Calculated properties

| Compound | Functional | Remark | Reaction enthalpy for bond cleavage at 298 K [kJ/mol] | Gibbs free energy change of the reaction at 298 K and 1 bar [kJ/mol] | Gibbs free energy change of the reaction at 500 K and 1 bar [kJ/mol] | Gibbs free energy change of the reaction at 700 K and 1 bar [kJ/mol] |
|---|---|---|---|---|---|---|
| gas-phase reaction TeCl(OEt) → TeCl + OEt | ωB97M-V//PBE0-D3(BJ) | not checked against measurements; spin-orbit coupling is treated only roughly | 211.6 | 163 | 129 | 95 |